Computed values

monoclinic HfO2 (P21/c), Nb atom occupying a Hf lattice site neighboring a Lu atom occupying a Hf lattice site, charge -1, spin 1/2, about C1 symmetry, nucleus: O with 1 Nb at 2.02 Å and 2 Hf at 2.07 to 2.12 Å, 2.02 Å from the atom with the most spin by r2SCAN on HSE06 geometries (remark: in a test radical the isotropic part was over 25% off the all-electron value) -> ¹⁷O isotropic hyperfine coupling constant 0.00 MHz, A_dip(¹⁷O) (A∥ = A_iso + 2A_dip) -3.51 MHz
alpha-Al2O3 (R-3c), interstitial Ir, charge 0, spin 1/2, about C1 symmetry, nucleus: O with 4 Al at 1.91 to 2.04 Å and 1 Ir at 2.36 Å, 2.36 Å from the atom with the most spin by DD-PBE0 on HSE06 geometries (remark: this charge is never the stable one) -> ¹⁷O isotropic hyperfine coupling constant -69.5 MHz, A_dip(¹⁷O) (A∥ = A_iso + 2A_dip) -9.74 MHz, ¹⁷O quadrupole coupling constant 2.11 MHz, spin density integrated over the atom's Voronoi cell 0.068 electrons
m-ZrO2, Ga atom occupying a Zr lattice site neighboring a Cl atom occupying an O lattice site, charge +1, spin 1/2, on the O site with 3 Zr at a mean 2.09 Å, about C1 symmetry, nucleus: O with 2 Zr at 2.05 to 2.11 Å and 1 O at 2.26 Å, with the most spin by r2SCAN on HSE06 geometries (remark: this charge is never the stable one; in a test radical the isotropic part was over 25% off the all-electron value) -> ¹⁷O isotropic hyperfine coupling constant -84.5 MHz, A_dip(¹⁷O) (A∥ = A_iso + 2A_dip) -93.3 MHz